## diamond (C)
PET-OMat, harmonic, on a structure that the potential relaxed and DFT didn't results
remark: the same as without the splitting, since it has no polar mode
highest phonon at Γ with LO-TO splitting: 1245 cm⁻¹
expt.: zone-centre LO phonon = 39.9 THz, or 1330 cm⁻¹ (diamond, 300 K, degenerate TO/LO mode, Raman spectroscopy)

## magnetite (Fe3O4) (space group Fd-3m)
r2SCAN+D3 results
remark: D3 may have made this false; the same as without the splitting, since it is a metal in r²SCAN+D3
highest phonon at Γ with LO-TO splitting: 668 cm⁻¹

## AlTi₂C MAX phase
B3LYP results
remark: the same as without the splitting, since it is a metal in B3LYP
highest phonon at Γ with LO-TO splitting: 634 cm⁻¹

## cubic SiP₂O₇ (space group Pa-3, #205)
PBEsol, harmonic, on the crystal relaxed again in that results
highest phonon at Γ with LO-TO splitting: 1328 cm⁻¹

## NaCl
HSE06+D3 results
highest phonon at Γ with LO-TO splitting: 275 cm⁻¹
LO phonon at Γ: 275 cm⁻¹
expt.: zone-centre LO phonon = 265 cm⁻¹

## cubic NaI (space group Fm-3m, #225)
revPBE results
highest phonon at Γ with LO-TO splitting: 155 cm⁻¹
LO phonon at Γ: 155 cm⁻¹
expt.: zone-centre LO phonon = 180 cm⁻¹ (NaCl type, infrared reflection analysis)

## cubic SrF₂
DFT-r2SCAN results
highest phonon at Γ with LO-TO splitting: 388 cm⁻¹
LO phonon at Γ: 388 cm⁻¹
expt.: zone-centre LO phonon = 384 cm⁻¹ (fluorite, 80 K)

## tetragonal BiOCl (space group P4/nmm, #129)
DFT-PBE results
highest phonon at Γ with LO-TO splitting: 510 cm⁻¹

## AgAuTe4 (space group P2/c)
vdW-DF3-opt2 results
remark: the same as without the splitting, since it is a metal in vdW-DF3-opt2
highest phonon at Γ with LO-TO splitting: 162 cm⁻¹

## monoclinic Pb₂KCl₅ (space group P2₁/c, #14)
DFT (LDA) results
highest phonon at Γ with LO-TO splitting: 232 cm⁻¹

## cubic SrTiO3 (space group Pm-3m)
revPBE+D3 results
highest phonon at Γ with LO-TO splitting: 761 cm⁻¹

## pyrochlore Zr₂Nd₂O₇
r2SCAN+rVV10 results
highest phonon at Γ with LO-TO splitting: 758 cm⁻¹

## chalcopyrite GaCuS₂
PBE+D3 results
highest phonon at Γ with LO-TO splitting: 384 cm⁻¹

## brucite Mg(OH)2 (space group P-3m1)
r2SCANh results
highest phonon at Γ with LO-TO splitting: 3908 cm⁻¹

## scheelite-type MoPbO₄
BLYP results
highest phonon at Γ with LO-TO splitting: 847 cm⁻¹

## AlN
revPBE+D3 results
highest phonon at Γ with LO-TO splitting: 914 cm⁻¹
expt.: zone-centre LO phonon = 917 cm⁻¹ (wurtzite, E1, low temperature, first-order Raman scattering)